Simulation summary

## gas-phase ion-pair formation e⁻ + AlMe2(OMe) → AlMe2⁺ + OCH3⁻ + e⁻
ωB97M-V//ωB97X-D3(BJ) results
remark: not checked against measurements
thermodynamic threshold energy at 0 K: 9.57 eV

## gas-phase dissociative ionization e⁻ + SiF3(Me-amd) → SiF2(Me-amd) + F⁺ + 2 e⁻, Me-amd: N,N'-dimethylacetamidinato
B2GP-PLYP-D3(BJ)//ωB97X-D3(BJ) results
remark: not checked against measurements
thermodynamic threshold energy at 0 K: 24.25 eV